First-principles data

We ran LDA on a neutral Cd vacancy (site 4 of 4) in Cd4S3Se (Pm) (32-atom cell, from the pure elements) and found that its formation energy E_f is 3.76 eV. When a 2D sheet of CdI2-type hafnium diselenide (thickness 1 layer) is calculated with LDA, the electron affinity is 5.25 eV. We ran HISS on the (001) surface of Ti8AlSb2 (C2/m) (12.7 Å film) and found that its DOS within ~0.2 eV of E_F is 0.584 states/eV per atom. When a neutral V_{Ba} center in Ba2CaBiO6 (#148) (30-atom cell, μ_i = μ_i(pure element)) is calculated with WC (remark: doubtful: it includes the strain energy of another functional's geometry), the formation energy E_f is 10.11 eV. When Si substituting for Sn in ScPdCuSn (F-43m) (1 in 8) is calculated with HSE06, the DOS within ~0.4 eV of E_F is 0.245 states/eV per atom. When the (10-10) surface of Zn3S2Se (P31m) (5.8 Å film) is calculated with LDA, the electron affinity is 3.77 eV. We ran r²SCAN on an Al_{B} center in La2RhNiB2N2 (#115) (with 12.5% aluminum) and found that its lattice parameter a is 3.797 angstrom, its c lattice constant is 7.691 angstrom, its mean distance between the dopant and the closest atom is 1.832 angstrom and its per-atom volume change ΔV/V_0 is 2.897 %. We ran r²SCAN on Pt2PdNi6 (#136) and found that its atomic volume is 12.3 Å³/atom. We ran PET-OMAD-S (machine-learned potential) on Sc2HfCu (#123) and found that its enthalpy of formation is -0.12 eV/atom. We ran BEEF-vdW on the (110) RuRhCo surface (#107) (9.3-Å-thick slab) (remark: doubtful) and found that its work function Φ is 5.12 eV. When Bi substituting for Sb in Ba2LaSbO6 (C2/m) (1 in 4) is calculated with OFR2 (remark: doubtful: it includes the strain energy of another functional's geometry), the substitution energy E_sub is 2.50 eV. We ran r2SCAN+SOC on MgLa2Ir3Ge4 (#115) and found that its DOS within ~0.4 eV of E_F is 0.540 states/eV per atom. We ran r²SCAN on the (100) Cs2AuBr7 surface (#139) (4.0-Å-thick slab) and found that its electron affinity is 5.15 eV. We ran vdW-DF2 on a neutral B vacancy (site 2 of 2) in InAl3B2P6 (P1) (24-atom cell, from the pure elements) and found that its formation energy E_f is 0.81 eV. When the (001) NbAu2 surface (#139) (18.1-Å-thick slab) is calculated with HSE06, the DOS within ~0.2 eV of E_F is 0.595 states/eV per atom. When HfTi7Zn4N4 (#12) (closely spaced impurity pair) is calculated with PET-MAD-S 1.6 (machine-learned potential), the pair interaction energy (negative = attractive) is -0.019 eV. When CaMnAsH (#129) is calculated with mBEEF, the DOS within ~0.2 eV of E_F is 0.372 states/eV per atom, the spin polarization near E_F is -19.98 % and the largest local magnetic moment (spin contribution) is 2.424 μ_B. We ran PET-OMat-S (machine-learned potential) on AuGa5Te8 (P-42m) and found that its isotropic shear modulus μ (Hill approximation) is 15.56 GPa, its VRH-averaged elastic modulus E is 39.29 GPa, its single-crystal elastic constant C11 is 41.07 GPa, its single-crystal elastic constant C12 is 23.24 GPa, its single-crystal elastic constant C13 is 18.97 GPa and its single-crystal elastic constant C33 is 43.95 GPa. When a Cr_{Mo} center (next to 6 Se) in a sheet of NbMo2Se4Te2 (1 out of 6) is calculated with MACE-MPA-0 (machine-learned potential), the substitution energy E_sub is 0.85 eV. We ran HSE06 on the (10-10) HgBi2 surface (#164) (3.9-Å-thick slab) and found that its DOS within ~0.2 eV of E_F is 0.403 states/eV per atom. We ran HSE06 on RbCdInCl6 (P312) and found that its enthalpy of formation is -1.48 eV/atom. We ran HSE06 on GeSe (Amm2) and found that its theoretical electronic band gap is 0.00 eV. As measured, GeSe (orthorhombic, Pnma) has a band gap of 1.16 eV. We ran CAM-B3LYP on AuInCr4S8 (#216) and found that its theoretical largest E_g near the Fermi energy is 3.721 eV, its theoretical ε(lowest unoccupied) − ε(highest occupied) is 3.721 eV and its largest local magnetic moment (spin contribution) is 3.038 μ_B. When Hf2TiSiC4 (P3m1) is calculated with PBEsol (remark: without LO-TO splitting), the highest Γ-point phonon frequency is 756 1/cm.